crystal; case; method; remark; C_Q(⁷¹Ga) [MHz]; EFG asymmetry parameter η
amorphous In-Ga oxide (In:Ga = 1:2); "Ga atom (neighbours O at 1.85, 1.87, 1.93 and 2.02 Å; H at 1.72 Å; nearest metal Ga at 2.89 Å; 1.72 Å from the defect) at interstitial H (charge -1; as H on metal; nearest metals Ga at 1.7 Å, In at 1.9 Å, Ga at 3.0 Å, Ga at 3.3 Å and In at 3.3 Å)"; HSE06 on r²SCAN geometries; "such values missed their lab check; a learned potential made the glass; usually not the lowest form at this charge"; -11.7; 0.09